DFT results

| Compound | Case | Method | Remark | ¹⁷O quadrupolar coupling constant C_Q [MHz] |
|---|---|---|---|---|
| low-density a-InGaZnO4 model with ρ = 5.53 g·cm⁻³ | O atom (bonded to 3 In at 2.00 to 2.10 Å), defect-free, quenched sample 3 | r2SCAN with semicore states | such values missed their lab check; a learned potential made the glass | 6.14 |